Calculated properties

Ga1 Pt5 Sc6 (space group P2/m, #10); r²SCAN; states at the Fermi level per eV per atom of its element (Sc 3d): 0.56; states at the Fermi level per eV per atom of its element (Pt 5d): 0.23; states at the Fermi level per eV per atom of its element (Ga 4s): 0.041; states at the Fermi level per eV per atom of its element (Ga 4p): 0.50
Ni2 Pt1 Sc6 (space group Immm, #71); r²SCAN; interband ε2 (3 eV): 11; interband ε2 (5 eV): 6.4
Ga3 Ni4 Y2 Zn1 (space group P-4m2, #115); r²SCAN; plasma frequency: 4.71 eV; rms Fermi velocity: 4.76 ×10⁵ m/s; resistivity times mean free path: 11.1 ×10⁻¹⁶ Ω m²; lowest plasma frequency: 3.93 eV; highest plasma frequency: 5.06 eV; resistivity times mean free path along best axis: 9.29 ×10⁻¹⁶ Ω m²
Ag1 B2 Ca2 Rh5 (space group P4/mbm, #127); r²SCAN; volume: 14.4 Å³ per atom
B24 Be2 C1 (space group C222, #21); r²SCAN; electron density of states mass: 0.99 m_e; effective density of conduction states at 300 K: 2.5e+19 per cm³; distance to the next conduction band: 0.04 eV; hole mass: 0.99 m_e; hole density of states mass: 2.9 m_e; effective density of valence states at 300 K: 1.2e+20 per cm³
Al8Ta6O27F (space group P1); r²SCAN; mean Bader charge (Al): 2.60 e; mean Bader charge (Ta): 3.07 e; mean Bader charge (O): -1.42 e; mean Bader charge (F): -0.93 e
Cl2 Cu1 O2 Sr2 (space group I4/mmm, #139); r2SCAN+U; energy above hull: 0.0 meV/atom; density: 4.58 g/cm³
C7H6O2 (space group P21/c, #14); r2SCAN+rVV10 shifted to the HSE06 gap; refractive index at long wavelengths: 1.82; electronic permittivity: 3.33; refractive index at 589 nm: 1.90; birefringence at long wavelengths: 0.521; birefringence at 589 nm: 0.601; Abbe number: 15
Sc4Co (space group I4/m); r²SCAN (remark: metallic, and in good metals electrons carry most of the heat); bulk over shear modulus: 2.00; longitudinal sound speed: 5.31 km/s; transverse sound speed: 2.91 km/s; mean sound speed: 3.25 km/s; Debye temperature: 349 K; minimum lattice thermal conductivity: 0.81 W/(m K)
Cl5 Fe1 Rb1 Tl1 (space group C2/c, #15); r2SCAN+U+rVV10; field gradient Vzz (Fe): 2.89 ×10²¹ V/m²; field gradient's asymmetry (Fe): 0.64
Nb1 S1 Se1 (space group P-3m1, #164); r2SCAN+rVV10; colour CIELAB (L*): 64; colour CIELAB (a*): 1; colour CIELAB (b*): -7; colour CIELAB (C*): 7
Ga1 Mg2 Ni3 (space group R-3m, #166); r²SCAN; mean Bader basin volume (Mg): 5.8 Å³; mean Bader basin volume (Ni): 17.7 Å³; mean Bader basin volume (Ga): 16.4 Å³
NbRhPt2 (space group P4/mmm); r²SCAN; states at Fermi level with spin-orbit coupling: 0.33 per eV per atom; cohesive energy with spin-orbit coupling: 6.12 eV/atom
Ag1 Cu1 La2 (space group Pmc21, #26); r²SCAN; bulk modulus: 52 GPa
La2Ni4CuSn3 (space group P-4m2); r²SCAN; unscreened plasma energy of free electrons: 3.75 eV; least unscreened plasma energy over polarisations: 2.85 eV; lowest plasmon: 13.20 eV; plasmonic quality −ε1/ε2 at 633 nm: 0.26; sunlight absorbed by an opaque piece: 44 %; daylight through a 10 nm film: 36 %
Ni1 O4 Se1 (space group Pmn21, #31); r2SCAN+U; elastic constant (C44): 53.8 GPa; elastic constant (C55): 49.6 GPa; elastic constant (C66): 50.2 GPa